First-principles data

WC gives body-centered cubic tungsten a near-Fermi-level density of states (DOS, window half-width ≈ 0.2 eV) of 0.459 states/eV per atom and an avg. Fermi velocity v_F of 8.046 10⁵ m/s.
r²SCAN gives WVN2 in P4/mmm (at 2.5 GPa) a near-Fermi-level density of states (DOS, window half-width ≈ 0.2 eV) of 0.694 states/eV per atom.
PBE+D3(BJ) gives VWSSe3 in P3m1 ((0001) biaxial strain, ε_∥ = +3%, ε_⊥ = 0) a near-Fermi-level density of states (DOS, window half-width ≈ 0.2 eV) of 0.192 states/eV per atom, an electron spin polarization in an energy window around E_F of -47.87 %, a maximum site-projected spin moment of 0.880 Bohr magnetons, an energy relative to the unstrained structure of 21.92 meV atom⁻¹ and a ⟨σ_∥⟩ (tension positive) of 6.071 GPa.
PBEsol gives WRe in Cmmm (+1% biaxial strain in the (100) plane) a near-Fermi-level density of states (DOS, window half-width ≈ 0.2 eV) of 0.841 states/eV per atom, an avg. Fermi velocity v_F of 6.792 10⁵ m/s, an energy relative to the unstrained structure of 4.596 meV atom⁻¹ and a ⟨σ_∥⟩ (tension positive) of 4.499 GPa.
LDA gives ReSSe in R3m a near-Fermi-level density of states (DOS, window half-width ≈ 0.2 eV) of 0.908 states/eV per atom and an avg. Fermi velocity v_F of 2.635 10⁵ m/s.
RPBE predicts that AuCuSn2 in P-6m2 ((0001) plane strained biaxially by -1.6%) has a near-Fermi-level density of states (DOS, window half-width ≈ 0.2 eV) of 0.357 states/eV per atom.
r²SCAN gives NbSTe in P-6m2 a near-Fermi-level density of states (DOS, window half-width ≈ 0.2 eV) of 1.155 states/eV per atom.
PBEsol predicts that lanthanum hexaboride (LaB6) in Pm-3m has a near-Fermi-level density of states (DOS, window half-width ≈ 0.2 eV) of 0.130 states/eV per atom.